r2SCAN+rVV10 gives wurtzite AlN co-doped with Ca (16.7% of cation sites) and V (8.33% of cation sites) (fully relaxed Al₃₆Ca₈V₄N₄₈ supercell, one special quasi-random structure) an ECN of Al of 3.9, an average bond length l_av of Al of 1.900 Å, an ECN of Ca of 4.0, an average bond length l_av of Ca of 2.246 Å, an ECN of V of 3.7 and an average bond length l_av of V of 1.820 Å.
HSE06 gives the Ta_Hf defect in ferroelectric orthorhombic HfO₂ (total magnetization (μB): 1 for q = -4, 0 for q = -5) (remark: an unsure charge correction) a mass-weighted displacement ΔQ between charge states -4 and -5 of 2.55 amu^½ Å and a largest atomic displacement between the -4 and -5 charge states of 0.13 Å.
LAK on r2SCAN geometries predicts that a Zn atom (bonded to 4 O; 3.79 Å from the defect) at an O vacancy (charge +2; the missing O was bonded to 3 Ga; nearest metals Ga at 1.7 Å, Ga at 2.1 Å, Ga at 2.7 Å, Ga at 2.7 Å and In at 3.3 Å) in amorphous InGaZnO4 (cooled at 3 K/ps) (remark: such values missed their lab check; a learned potential made the glass; includes a lasting rearrangement of the glass) has a nuclear quadrupole coupling constant C_Q of ⁶⁷Zn of 14.4 MHz.
ωB97M-V/SMD//B3LYP-D4 with no outer waters predicts that the aqueous equilibrium [MnF5]²⁻ + F⁻ ⇌ [MnF6]³⁻ (remark: this method missed its lab check; the method's mean absolute error on like measurements is 8.1 log units) has a log K for binding at 25 °C of 0.9 and a standard Gibbs free energy change for the reaction at 25 °C of -5.4 kJ mol⁻¹.